Compound & Space group & System & Theory & Remark & Result \\
\hline
adsorbate-free W(110) & - & F atom (bonded to C; one of 3 alike) of intact adsorbed hexafluorobutadiene, coverage 0.88 per nm² & r2SCAN ΔSCF on r2SCAN+rVV10 geometries & its lab check passed, but had no case like this; at best metastable, as a reacted form is lower & core-level F 1s binding energy (from the Fermi level, calibrated to one measured line) 685.88 eV \\
the reaction AlH(CH3)2* → Al(CH3)2* + H* on Al-terminated γ-TiAl(110) precovered with 17.5 F per nm² & - & 1.37 nm² cell & r2SCAN+rVV10//rev-vdW-DF2 & this method puts whole depositions too far uphill; the surface itself rearranges; an adsorbed state may be short-lived; it may split as it lands; the layer has a lower arrangement that the search missed; the search may have missed a lower arrangement of the layer; may include a further rebuilding of the surface; the slab's lower magnetic state isn't used & reaction energy (each species adsorbed separately) -0.84 eV \\
ZrN & Fm-3m & B on N's site at the coherent twin boundary through the cations on (111) & RPBE on r2SCAN geometries & not checked against measurements; the reference site may not be converged & segregation energy (on the site nearest the fault plane, negative if bound) 0.024 eV; segregation energy (on the lowest site near the fault, negative if bound) -0.053 eV \\
interstitial Rh in Si-rich a-SiN:H (13 at.% H) & - & charge +1, mean over cells' lowest sites & r2SCAN & the glass is a bond-switching model & net spin moment 0.0 μB \\
unsupported (101) nanosheet comprising 5 cationic layers of t-HfO₂ (P42/nmc) & - & indexed on a 3.6 × 3.6 × 5.2 Å cell, with 4 × (O added as a peroxide) on each face per 45 Å² cell & PBEsol on r2SCAN+rVV10 geometries & not checked against measurements; the bare film is only metastable; it may have no barrier to the lower form; only metastable & energy change from the bare film (per O added as a peroxide, taking up O2, negative if favorable) 0.463 eV \\
a-SiO₂ (normal density, bond-switching model) & - & one HF molecule, at one cell's lowest site, centred 2.6 Å from the nearest atom of the undisturbed glass, closest contact H to O 1.66 Å & r2SCAN on r2SCAN+rVV10 geometries & not checked against measurements; the glass is a bond-switching model & solution energy (from the free gas, negative if bound) -0.48 eV \\
rock salt Al0.67Sc0.33N with Ca on 8.33% of the cation sites and Si on 8.33% of the cation sites & - & stress-free, one quasi-random Al24Sc16Si4Ca4N48 cell & r2SCAN & not checked against measurements & lattice constant a 4.294 Å \\
zinc-blende ZnS & F-43m & Ag on Zn's site next to interstitial H, charge 0, C3v symmetry, local vibrational mode: the highest of 4, mainly a stretch of S-H & r2SCAN & - & anharmonic fundamental wavenumber (along this mode alone) 2189 cm-1; anharmonic first-overtone wavenumber 4268 cm-1; anharmonic fundamental wavenumber (with D in place of H) 1597 cm-1; anharmonic H/D wavenumber ratio 1.370; anharmonic change of the wavenumber (from the harmonic one) -6.3 % \\